When C16H14IN3Se2 (P1) is calculated with PBEsol+D3(BJ) (remark: doubtful: it includes the strain energy of another functional's geometry), the ΔE_f is 0.1 eV/atom.
We ran r2SCAN+SOC on Sc₈Si (I4/mmm) and found that its ΔE_f is -0.1 eV/atom.